First-principles data

Task: estimate the r²SCAN+SOC result for the (11-20) surface of TaTi2C3 in P-3m1 (9.2 Å film).
Answer: vacuum work function 3.93 eV

Task: estimate the r2SCAN result for the (100) TiWNi₂Si₂ surface in P2₁/m (12.1 Å film).
Answer: vacuum work function 2.90 eV

Task: estimate the r2SCAN result for the (100) FeRhCu₂ surface in I4̄m2 (5.5 Å film).
Answer: vacuum work function 4.60 eV

Task: estimate the r2SCAN result for the (110) V₃W₆Cr₂ surface in C2/m (8.5 Å film).
Answer: vacuum work function 4.63 eV

Task: estimate the AM05 result for the (110) TiNb₂Mn₃ surface in P4/mmm (8.5 Å film).
Answer: vacuum work function 4.17 eV

Task: estimate the rMS-RPBEl result for the (110) surface of SrLaCoH6 in F-43m (10.3 Å film) (remark: doubtful).
Answer: vacuum work function 2.68 eV

Q: What does MS0 give for the (110) Au₈Ag surface in I4/mmm (18.3 Å film)?
A: The vacuum work function is 5.16 eV.

Q: What does HISS give for the (110) Ta₂VFe surface in Fm3̄m (6.5 Å film)?
A: The vacuum work function is 4.83 eV.

Task: estimate the r²SCAN+D3(BJ)-ATM result for the (112̄0) InGaO₂ surface in R3̄m (4.5 Å film) (remark: doubtful).
Answer: vacuum work function 4.31 eV

Q: What does r²SCAN+SOC give for the (112̄0) BaMg₂Ag₄Zn surface in R3̄m (11.5 Å film)?
A: The vacuum work function is 3.39 eV.

Q: What does r2SCAN give for the (010) Pd₄Au₃Sn₂ surface in C2/m (8.3 Å film)?
A: The vacuum work function is 4.73 eV.

Q: What does r2SCAN give for the (100) ZrIrPtZn surface in I4̄m2 (6.1 Å film)?
A: The vacuum work function is 4.35 eV.

Q: What does PBEsol give for the (101̄0) CaVGe₃ surface in P6₃/mmc (21.3 Å film)?
A: The vacuum work function is 4.15 eV.

Task: estimate the PBEsol result for the (110) MoAl surface in Fd3̄m (6.5 Å film).
Answer: vacuum work function 4.58 eV

Task: estimate the r2SCAN result for the (100) LaPdCuSn₂ surface in P2₁/m (9.1 Å film).
Answer: vacuum work function 4.13 eV

Task: estimate the HSE06 result for the (001) surface of Hf3Ti2N5 in I4/mmm (11.0 Å film) (remark: doubtful).
Answer: vacuum work function 2.06 eV

Task: estimate the optB86b-vdW result for the (101̄0) Ti₆ZnTe₂ surface in P6̄2m (18.3 Å film).
Answer: vacuum work function 3.83 eV

Task: estimate the PBEsol result for the (100) Ti₆C₂N surface in P4₂/mnm (9.9 Å film).
Answer: vacuum work function 2.95 eV

Task: estimate the LDA result for a (001) thin film of Mg₂Pd₄Sn₃ (about 9 Å thick ({0001} on the underlying hexagonal axes)).
Answer: vacuum work function 4.86 eV

Task: estimate the HSE06 result for the (100) La₂Zn₂In surface in P4/mbm (14.4 Å film).
Answer: vacuum work function 2.72 eV

Q: What does HSEsol give for the (101̄0) Nb₂Co₃Al surface in P6₃/mmc (8.4 Å film)?
A: The vacuum work function is 4.36 eV.

Task: estimate the N12 result for a sheet of Hf3Se2.
Answer: vacuum work function 3.55 eV

Task: estimate the r2SCAN result for a (110) thin film of WCu₄Al₃ (about 8 Å thick, with Pt for the outermost Al).
Answer: vacuum work function 4.78 eV

Task: estimate the r2SCAN result for the (100) surface of LaAu6 in C2/c (7.7 Å film).
Answer: vacuum work function 4.63 eV